Relaxed structures from a DFT study of Mo on Zr's site at the prismatic ⟨a⟩ edge dislocation in Zr (P63/mmc)

They can include metastable forms and reference structures, such as a clean host or a free molecule. Learned potentials proposed many of the starting structures, and made any amorphous part.

The defect in the dipole's cell (MoZr647), relaxed in PBEsol with the first 418 atoms held:
648
Lattice="42.8226 0 0 1.4974 33.2304 0 0 0 10.2462" pbc="T T T"
Zr 22.397 1.718 0.001
Zr 19.105 1.843 0.001
Zr 42.098 1.768 0.001
Zr 2.595 1.905 0.001
Zr 5.899 1.98 0.001
Zr 9.207 1.999 0
Zr 12.515 1.992 0
Zr 15.815 1.95 0.001
Zr 27.325 4.314 0.002
Zr 37.131 4.336 0.002
Zr 24.057 4.397 0.002
Zr 40.414 4.427 0.001
Zr 20.778 4.509 0.001
Zr 0.894 4.551 0.001
Zr 17.471 4.646 0.001
Zr 4.231 4.682 0.001
Zr 7.544 4.727 0
Zr 10.853 4.735 0
Zr 14.162 4.714 0.001
Zr 28.981 7.032 0.002
Zr 32.212 7.011 0.002
Zr 35.45 7.041 0.002
Zr 25.745 7.098 0.002
Zr 38.702 7.116 0.001
Zr 22.488 7.199 0.002
Zr 41.988 7.227 0.001
Zr 19.185 7.325 0.002
Zr 2.51 7.369 0
Zr 5.886 7.537 -0.001
Zr 15.815 7.493 0.002
Zr 9.193 7.571 0
Zr 12.492 7.559 0
Zr 27.467 9.833 0.002
Zr 30.615 9.784 0.002
Zr 33.768 9.786 0.002
Zr 36.917 9.84 0.002
Zr 24.33 9.92 0.002
Zr 40.05 9.937 0.001
Zr 21.213 10.041 0.002
Zr 43.151 10.082 0
Zr 18.153 10.219 0.001
Zr 3.355 10.304 0
Zr 6.324 10.525 0
Zr 15.158 10.459 0
Zr 9.267 10.57 -0.001
Zr 12.204 10.558 0.001
Zr 29.077 12.608 0.002
Zr 32.178 12.577 0.002
Zr 35.278 12.61 0.002
Zr 25.98 12.685 0.002
Zr 38.373 12.695 0.002
Zr 22.896 12.801 0.002
Zr 41.447 12.831 0.001
Zr 1.659 13.036 0
Zr 19.847 12.976 0.001
Zr 4.687 13.236 0
Zr 16.818 13.181 0.001
Zr 7.727 13.33 0
Zr 10.751 13.344 0
Zr 13.777 13.309 0.001
Zr 24.507 15.57 0.001
Zr 21.46 15.733 0.001
Zr 42.86 15.772 0.001
Zr 18.414 15.911 0.001
Zr 3.085 15.954 0
Zr 15.351 16.044 0
Zr 6.154 16.076 0
Zr 9.221 16.135 0
Zr 12.281 16.124 0
Zr 23.054 18.491 0.001
Zr 19.999 18.65 0.001
Zr 4.565 18.797 0
Zr 16.923 18.771 0
Zr 7.654 18.88 0
Zr 10.747 18.906 0
Zr 13.839 18.861 0
Zr 21.606 21.376 0
Zr 18.519 21.497 0
Zr 6.061 21.604 0
Zr 12.302 21.647 0
Zr 15.416 21.59 0
Zr 9.18 21.653 0
Zr 20.145 24.205 0
Zr 4.434 24.31 0.001
Zr 17.028 24.303 0
Zr 7.579 24.374 0
Zr 10.735 24.395 0
Zr 13.888 24.37 0
Zr 18.805 26.991 0
Zr 5.873 27.066 0.001
Zr 9.109 27.109 0
Zr 12.341 27.111 0
Zr 15.57 27.069 0
Zr 20.538 29.638 0
Zr 4.163 29.723 0.001
Zr 17.263 29.738 0
Zr 7.441 29.791 0
Zr 10.717 29.817 0
Zr 13.992 29.8 0
Zr 22.217 32.285 0.001
Zr 2.478 32.367 0.001
Zr 18.929 32.405 0.001
Zr 5.774 32.464 0.001
Zr 9.064 32.509 0
Zr 12.359 32.514 0
Zr 15.648 32.483 0.001
Zr 20.722 0.927 2.562
Zr 0.959 1.019 2.562
Zr 17.437 1.04 2.562
Zr 4.252 1.104 2.562
Zr 7.548 1.144 2.562
Zr 10.858 1.146 2.562
Zr 14.158 1.115 2.562
Zr 25.674 3.481 2.563
Zr 38.778 3.525 2.563
Zr 22.4 3.577 2.563
Zr 42.074 3.641 2.563
Zr 19.111 3.702 2.562
Zr 2.565 3.772 2.562
Zr 5.868 3.815 2.562
Zr 9.192 3.811 2.562
Zr 12.52 3.81 2.562
Zr 15.829 3.793 2.562
Zr 30.59 6.118 2.563
Zr 33.822 6.127 2.563
Zr 24.126 6.227 2.563
Zr 27.36 6.154 2.563
Zr 37.06 6.177 2.563
Zr 20.871 6.325 2.563
Zr 40.314 6.259 2.563
Zr 0.78 6.364 2.562
Zr 4.149 6.444 2.561
Zr 7.514 6.436 2.561
Zr 10.855 6.436 2.562
Zr 14.204 6.439 2.563
Zr 17.565 6.43 2.563
Zr 32.183 8.837 2.564
Zr 25.886 8.916 2.563
Zr 29.029 8.854 2.564
Zr 35.339 8.866 2.564
Zr 38.481 8.937 2.563
Zr 22.765 9.011 2.563
Zr 41.598 9.038 2.562
Zr 19.672 9.122 2.563
Zr 1.852 9.156 2.561
Zr 7.788 9.242 2.561
Zr 10.742 9.245 2.56
Zr 13.693 9.245 2.559
Zr 4.849 9.253 2.56
Zr 16.643 9.253 2.563
Zr 27.494 11.63 2.563
Zr 30.61 11.58 2.564
Zr 33.733 11.583 2.563
Zr 36.851 11.641 2.563
Zr 24.39 11.719 2.563
Zr 39.957 11.738 2.563
Zr 21.299 11.835 2.563
Zr 43.042 11.869 2.562
Zr 3.256 12.031 2.561
Zr 18.245 11.991 2.562
Zr 6.252 12.135 2.561
Zr 9.245 12.12 2.561
Zr 12.247 12.128 2.562
Zr 15.234 12.129 2.562
Zr 25.983 14.445 2.563
Zr 22.905 14.56 2.562
Zr 41.419 14.58 2.563
Zr 19.847 14.716 2.562
Zr 1.649 14.751 2.562
Zr 4.686 14.91 2.562
Zr 16.806 14.877 2.562
Zr 7.721 14.977 2.562
Zr 10.741 14.984 2.562
Zr 13.764 14.97 2.562
Zr 21.44 17.472 2.562
Zr 18.396 17.64 2.562
Zr 3.083 17.668 2.562
Zr 6.146 17.778 2.561
Zr 9.209 17.829 2.561
Zr 12.265 17.821 2.561
Zr 15.333 17.754 2.562
Zr 20.008 20.408 2.561
Zr 16.929 20.532 2.562
Zr 4.534 20.555 2.562
Zr 7.631 20.631 2.562
Zr 13.832 20.615 2.561
Zr 10.731 20.654 2.562
Zr 18.584 23.295 2.561
Zr 6 23.404 2.562
Zr 12.303 23.443 2.561
Zr 15.45 23.387 2.561
Zr 9.15 23.45 2.561
Zr 20.449 26.014 2.561
Zr 4.234 26.131 2.562
Zr 17.187 26.119 2.561
Zr 7.483 26.199 2.562
Zr 10.718 26.221 2.562
Zr 13.95 26.192 2.561
Zr 18.88 28.819 2.561
Zr 5.808 28.908 2.562
Zr 15.611 28.906 2.561
Zr 9.079 28.956 2.562
Zr 12.346 28.957 2.561
Zr 20.542 31.496 2.562
Zr 4.143 31.59 2.562
Zr 17.265 31.596 2.562
Zr 7.425 31.656 2.562
Zr 10.708 31.683 2.562
Zr 13.991 31.662 2.562
Zr 22.397 1.718 5.124
Zr 19.105 1.843 5.124
Zr 42.098 1.768 5.124
Zr 2.595 1.905 5.124
Zr 5.899 1.98 5.124
Zr 9.207 1.999 5.123
Zr 12.515 1.992 5.123
Zr 15.815 1.95 5.124
Zr 27.325 4.314 5.125
Zr 37.131 4.336 5.125
Zr 24.057 4.397 5.125
Zr 40.414 4.427 5.124
Zr 20.778 4.509 5.124
Zr 0.894 4.551 5.124
Zr 17.471 4.646 5.124
Zr 4.231 4.682 5.124
Zr 7.544 4.728 5.123
Zr 10.853 4.735 5.123
Zr 14.162 4.714 5.124
Zr 28.981 7.032 5.125
Zr 32.212 7.011 5.125
Zr 35.45 7.041 5.125
Zr 25.745 7.098 5.125
Zr 38.702 7.116 5.125
Zr 22.489 7.199 5.125
Zr 41.988 7.227 5.124
Zr 19.185 7.325 5.125
Zr 2.51 7.369 5.123
Zr 5.886 7.537 5.122
Zr 15.815 7.493 5.125
Zr 9.193 7.571 5.123
Zr 12.492 7.559 5.123
Zr 27.467 9.833 5.125
Zr 30.615 9.784 5.125
Zr 33.768 9.786 5.125
Zr 36.917 9.84 5.125
Zr 24.33 9.92 5.125
Zr 40.05 9.937 5.124
Zr 21.213 10.041 5.125
Zr 43.151 10.082 5.123
Zr 18.153 10.219 5.124
Zr 3.355 10.304 5.123
Zr 6.324 10.525 5.123
Zr 15.158 10.459 5.123
Zr 9.267 10.57 5.123
Zr 12.204 10.558 5.124
Zr 29.077 12.608 5.125
Zr 32.178 12.577 5.125
Zr 35.278 12.609 5.125
Zr 25.98 12.685 5.125
Zr 38.373 12.694 5.125
Zr 22.896 12.801 5.125
Zr 41.447 12.831 5.124
Zr 1.659 13.036 5.123
Zr 19.847 12.975 5.125
Zr 4.687 13.236 5.123
Zr 16.818 13.181 5.124
Zr 7.727 13.33 5.123
Zr 10.75 13.344 5.123
Zr 13.776 13.309 5.124
Zr 24.507 15.57 5.124
Zr 21.46 15.733 5.124
Zr 42.86 15.772 5.124
Zr 18.414 15.911 5.124
Zr 3.085 15.954 5.123
Zr 15.351 16.044 5.124
Zr 6.154 16.076 5.123
Zr 9.221 16.135 5.123
Zr 12.281 16.124 5.123
Zr 23.054 18.491 5.124
Zr 19.999 18.65 5.124
Zr 4.565 18.797 5.123
Zr 16.923 18.771 5.124
Zr 7.654 18.88 5.123
Zr 10.747 18.906 5.123
Zr 13.839 18.861 5.123
Zr 21.606 21.376 5.123
Zr 18.519 21.497 5.123
Zr 6.061 21.604 5.123
Zr 12.302 21.647 5.123
Zr 15.416 21.59 5.123
Zr 9.18 21.653 5.123
Zr 20.145 24.205 5.123
Zr 4.434 24.31 5.124
Zr 17.028 24.303 5.123
Zr 7.579 24.374 5.123
Zr 10.735 24.395 5.123
Zr 13.888 24.37 5.123
Zr 18.805 26.991 5.123
Zr 5.873 27.066 5.124
Zr 9.109 27.109 5.123
Zr 12.341 27.111 5.123
Zr 15.57 27.069 5.123
Zr 20.538 29.638 5.123
Zr 4.163 29.723 5.124
Zr 17.263 29.738 5.123
Zr 7.441 29.791 5.123
Zr 10.717 29.817 5.123
Zr 13.992 29.8 5.123
Zr 22.217 32.285 5.124
Zr 2.478 32.367 5.124
Zr 18.929 32.405 5.124
Zr 5.774 32.464 5.124
Zr 9.064 32.509 5.124
Zr 12.359 32.514 5.123
Zr 15.648 32.483 5.124
Zr 20.722 0.927 7.685
Zr 0.959 1.019 7.685
Zr 17.437 1.04 7.685
Zr 4.252 1.104 7.685
Zr 7.547 1.144 7.685
Zr 10.857 1.146 7.685
Zr 14.158 1.115 7.685
Zr 25.674 3.481 7.686
Zr 38.778 3.526 7.686
Zr 22.4 3.577 7.686
Zr 42.074 3.641 7.686
Zr 19.111 3.702 7.685
Zr 2.565 3.772 7.686
Zr 5.868 3.815 7.685
Zr 9.192 3.811 7.685
Zr 12.52 3.81 7.685
Zr 15.829 3.793 7.685
Zr 30.59 6.118 7.686
Zr 33.822 6.127 7.686
Zr 24.126 6.227 7.686
Zr 27.36 6.154 7.686
Zr 37.06 6.177 7.686
Zr 20.871 6.325 7.686
Zr 40.314 6.259 7.686
Zr 0.78 6.364 7.685
Zr 4.149 6.444 7.684
Zr 7.513 6.436 7.684
Zr 10.855 6.436 7.685
Zr 14.203 6.439 7.686
Zr 17.565 6.43 7.686
Zr 32.183 8.837 7.687
Zr 25.886 8.916 7.686
Zr 29.029 8.854 7.687
Zr 35.339 8.866 7.687
Zr 38.481 8.937 7.686
Zr 22.765 9.011 7.686
Zr 41.598 9.038 7.685
Zr 19.672 9.122 7.686
Zr 1.852 9.156 7.684
Zr 7.788 9.242 7.684
Zr 10.742 9.245 7.683
Zr 13.693 9.245 7.682
Zr 4.849 9.253 7.683
Zr 16.643 9.253 7.686
Zr 27.495 11.63 7.686
Zr 30.61 11.58 7.687
Zr 33.733 11.583 7.687
Zr 36.851 11.641 7.686
Zr 24.39 11.719 7.686
Zr 39.957 11.738 7.686
Zr 21.299 11.835 7.686
Zr 43.042 11.869 7.685
Zr 3.256 12.031 7.684
Zr 18.245 11.991 7.685
Zr 6.252 12.135 7.684
Zr 9.245 12.12 7.684
Zr 12.247 12.129 7.685
Zr 15.234 12.129 7.685
Zr 25.983 14.445 7.686
Zr 22.905 14.56 7.686
Zr 41.419 14.58 7.686
Zr 19.847 14.716 7.685
Zr 1.649 14.751 7.685
Zr 4.686 14.91 7.685
Zr 16.806 14.877 7.685
Zr 7.721 14.977 7.685
Zr 10.741 14.984 7.685
Zr 13.764 14.969 7.685
Zr 21.44 17.472 7.685
Zr 18.396 17.64 7.685
Zr 3.083 17.668 7.685
Zr 6.146 17.778 7.684
Zr 9.209 17.829 7.684
Zr 12.265 17.821 7.684
Zr 15.333 17.754 7.685
Zr 20.008 20.408 7.684
Zr 16.929 20.532 7.684
Zr 4.534 20.555 7.685
Zr 7.631 20.631 7.685
Zr 13.832 20.615 7.684
Zr 10.731 20.654 7.685
Zr 18.584 23.295 7.684
Zr 6 23.404 7.685
Zr 12.303 23.443 7.684
Zr 15.45 23.387 7.684
Zr 9.15 23.45 7.684
Zr 20.449 26.014 7.684
Zr 4.234 26.131 7.685
Zr 17.187 26.119 7.684
Zr 7.483 26.199 7.685
Zr 10.719 26.221 7.684
Zr 13.95 26.192 7.684
Zr 18.88 28.819 7.685
Zr 5.808 28.908 7.685
Zr 15.611 28.906 7.684
Zr 9.079 28.956 7.684
Zr 12.346 28.957 7.685
Zr 20.542 31.496 7.685
Zr 4.143 31.59 7.685
Zr 17.265 31.596 7.685
Zr 7.425 31.656 7.685
Zr 10.708 31.683 7.685
Zr 13.991 31.662 7.685
Zr 25.683 1.61 0.001
Zr 28.958 1.556 0.001
Zr 32.242 1.552 0.001
Zr 35.525 1.597 0.001
Zr 38.803 1.662 0.003
Zr 30.591 4.271 0.005
Zr 33.858 4.283 -0.001
Zr 30.642 15.413 0.001
Zr 33.69 15.409 0.001
Zr 27.572 15.457 0.002
Zr 36.752 15.48 0.001
Zr 39.816 15.597 0.001
Zr 29.123 18.247 0.004
Zr 32.154 18.271 0.009
Zr 38.196 18.355 0.003
Zr 41.244 18.517 -0.001
Zr 1.483 18.673 0
Zr 24.645 21.22 0.007
Zr 39.616 21.231 -0.001
Zr 42.675 21.393 0.002
Zr 2.95 21.511 0.001
Zr 29.094 23.958 0.001
Zr 37.935 23.965 0.015
Zr 23.212 24.102 0.001
Zr 40.993 24.098 0.004
Zr 1.29 24.209 0
Zr 25.488 26.798 0.006
Zr 28.961 26.773 0.025
Zr 42.224 26.88 0.005
Zr 2.644 26.984 0.002
Zr 27.181 29.409 0.003
Zr 37.131 29.423 0.033
Zr 23.852 29.496 0.005
Zr 40.41 29.489 0.001
Zr 43.71 29.619 0
Zr 32.122 32.075 0.022
Zr 38.7 32.149 0.014
Zr 25.521 32.156 -0.001
Zr 41.991 32.238 0.007
Zr 33.628 21.211 0.09
Zr 34.961 24.143 0.139
Zr 32.498 26.761 0.206
Zr 27.291 0.73 2.563
Zr 30.584 0.719 2.563
Zr 33.879 0.709 2.563
Zr 24.009 0.806 2.562
Zr 37.153 0.775 2.562
Zr 40.458 0.883 2.563
Zr 28.939 3.422 2.563
Zr 32.226 3.413 2.563
Zr 35.491 3.447 2.563
Zr 32.159 14.325 2.564
Zr 29.069 14.36 2.563
Zr 35.25 14.368 2.564
Zr 38.336 14.466 2.564
Zr 30.616 17.112 2.563
Zr 33.668 17.109 2.563
Zr 27.545 17.159 2.563
Zr 36.727 17.197 2.563
Zr 24.479 17.282 2.562
Zr 39.796 17.331 2.563
Zr 42.847 17.504 2.562
Zr 29.099 19.893 2.563
Zr 32.104 19.924 2.563
Zr 35.128 19.926 2.564
Zr 26.058 19.991 2.562
Zr 38.162 20.069 2.563
Zr 23.037 20.216 2.562
Zr 41.197 20.259 2.563
Zr 1.438 20.432 2.562
Zr 30.556 22.585 2.562
Zr 27.632 22.684 2.563
Zr 36.375 22.758 2.563
Zr 24.705 22.984 2.562
Zr 39.441 22.995 2.563
Zr 33.375 23.11 2.564
Zr 21.684 23.172 2.561
Zr 42.532 23.186 2.563
Zr 2.846 23.309 2.562
Zr 30.648 25.574 2.563
Zr 27.234 25.694 2.561
Mo 34.006 25.71 2.568
Zr 37.083 25.691 2.563
Zr 23.804 25.901 2.561
Zr 40.5 25.89 2.563
Zr 43.809 26.024 2.562
Zr 35.188 28.261 2.561
Zr 28.816 28.51 2.563
Zr 38.706 28.515 2.562
Zr 25.499 28.577 2.563
Zr 32.062 28.588 2.564
Zr 22.158 28.706 2.562
Zr 42.054 28.705 2.562
Zr 2.528 28.824 2.562
Zr 30.414 31.235 2.563
Zr 33.779 31.224 2.563
Zr 36.986 31.219 2.562
Zr 27.134 31.27 2.563
Zr 40.322 31.329 2.562
Zr 23.834 31.37 2.562
Zr 43.667 31.484 2.562
Zr 32.488 26.762 4.927
Zr 33.628 21.211 5.037
Zr 34.963 24.14 4.991
Zr 25.683 1.61 5.125
Zr 28.958 1.556 5.125
Zr 32.243 1.552 5.125
Zr 35.526 1.596 5.125
Zr 38.803 1.661 5.123
Zr 30.591 4.27 5.122
Zr 33.858 4.283 5.128
Zr 30.642 15.413 5.125
Zr 33.69 15.409 5.126
Zr 27.573 15.457 5.124
Zr 36.752 15.48 5.126
Zr 39.816 15.597 5.126
Zr 29.123 18.247 5.122
Zr 26.086 18.322 5.128
Zr 32.154 18.272 5.117
Zr 35.15 18.273 5.128
Zr 38.196 18.355 5.123
Zr 41.244 18.516 5.126
Zr 1.483 18.673 5.125
Zr 27.637 21.085 5.134
Zr 36.595 21.1 5.134
Zr 24.645 21.22 5.117
Zr 39.616 21.231 5.128
Zr 42.675 21.393 5.123
Zr 2.95 21.51 5.124
Zr 26.199 23.985 5.131
Zr 29.096 23.958 5.13
Zr 37.937 23.965 5.113
Zr 23.213 24.102 5.123
Zr 40.993 24.097 5.122
Zr 1.29 24.209 5.126
Zr 25.487 26.798 5.118
Zr 28.958 26.773 5.1
Zr 38.951 26.773 5.133
Zr 22.089 26.896 5.126
Zr 42.224 26.88 5.12
Zr 2.644 26.984 5.123
Zr 27.18 29.409 5.124
Zr 33.832 29.429 5.142
Zr 37.13 29.421 5.091
Zr 23.852 29.496 5.12
Zr 40.409 29.489 5.124
Zr 43.71 29.619 5.125
Zr 28.824 32.082 5.135
Zr 32.122 32.075 5.103
Zr 35.429 32.105 5.145
Zr 38.699 32.148 5.111
Zr 25.521 32.157 5.126
Zr 41.991 32.238 5.118
Zr 30.63 21.092 5.154
Zr 31.995 24.02 5.207
Zr 35.666 26.818 5.228
Zr 30.513 29.382 5.153
Zr 27.297 0.729 7.686
Zr 30.581 0.703 7.686
Zr 33.881 0.746 7.686
Zr 24.009 0.806 7.685
Zr 37.171 0.786 7.686
Zr 40.469 0.889 7.686
Zr 28.944 3.423 7.686
Zr 32.211 3.416 7.686
Zr 35.499 3.456 7.686
Zr 32.155 14.325 7.687
Zr 29.068 14.361 7.686
Zr 35.252 14.369 7.687
Zr 38.337 14.466 7.687
Zr 30.617 17.108 7.686
Zr 33.661 17.111 7.686
Zr 27.55 17.16 7.686
Zr 36.731 17.201 7.686
Zr 24.479 17.282 7.686
Zr 39.794 17.337 7.686
Zr 42.846 17.505 7.686
Zr 29.099 19.894 7.686
Zr 32.144 19.892 7.686
Zr 26.051 20.004 7.685
Zr 35.106 19.97 7.686
Zr 38.153 20.075 7.686
Zr 23.038 20.215 7.685
Zr 41.197 20.268 7.686
Zr 1.436 20.435 7.686
Zr 33.521 22.64 7.687
Zr 27.649 22.724 7.686
Zr 30.58 22.678 7.686
Zr 36.418 22.826 7.688
Zr 24.695 22.958 7.685
Zr 39.442 23.017 7.686
Zr 21.68 23.174 7.684
Zr 42.531 23.186 7.686
Zr 2.848 23.309 7.686
Zr 27.212 25.727 7.685
Zr 30.524 25.709 7.686
Zr 33.866 25.661 7.688
Zr 37.23 25.719 7.685
Zr 23.813 25.892 7.685
Zr 40.545 25.901 7.686
Zr 43.818 26.03 7.686
Zr 32.145 28.394 7.688
Zr 28.805 28.497 7.686
Zr 25.476 28.581 7.686
Zr 35.46 28.589 7.684
Zr 38.718 28.569 7.686
Zr 22.159 28.707 7.685
Zr 42.062 28.707 7.685
Zr 2.534 28.824 7.685
Zr 30.479 31.212 7.686
Zr 33.725 31.241 7.686
Zr 27.138 31.266 7.686
Zr 37.079 31.268 7.685
Zr 23.83 31.369 7.685
Zr 40.358 31.361 7.685
Zr 43.668 31.49 7.686
Zr 35.673 26.82 10.14
Zr 26.086 18.323 10.243
Zr 35.15 18.274 10.245
Zr 27.637 21.084 10.238
Zr 30.629 21.091 10.218
Zr 36.594 21.1 10.239
Zr 26.198 23.984 10.24
Zr 31.993 24.02 10.168
Zr 38.954 26.773 10.239
Zr 22.09 26.896 10.244
Zr 30.515 29.382 10.221
Zr 33.833 29.43 10.229
Zr 28.825 32.082 10.236
Zr 35.429 32.106 10.227
